Calculated properties

| Crystal | Space group | System | Theory | Calculated smallest direct gap [eV] |
|---|---|---|---|---|
| LaKO2 | P63/mmc | - | HSE | 5.276 |
| CdHgSTe | R3m | - | r²SCAN0 | 0.669 |
| Sr2PbO4-type SnCd2O4 | - | +3.6% shear strain between [001] and [010] | r²SCAN | 1.169 |
| BSe | P-3m1 | - | DD-r²SCANH | 4.158 |
| P2Se5 | Fdd2 | - | r²SCAN | 2.201 |
| CuAu-ordered AlGaN2 | P-4m2 | at 2.5 GPa | HLE17 | 3.450 |
| PbHgF6 | R-3 | - | DD-r²SCANH | 4.931 |
| SnTl2ZnAs4 | I-42m | on the lattice of ZnTl2SnP4 | HISS | 0.582 |